w-GaN:Gd with Gd at 25% of cation sites, fully relaxed, one Ga36Gd12N48 SQS, lowest unconstrained polarization switching pathway found for 48 f.u.; LDA (remark: not checked against measurements); switching barrier: 89.9 meV per formula unit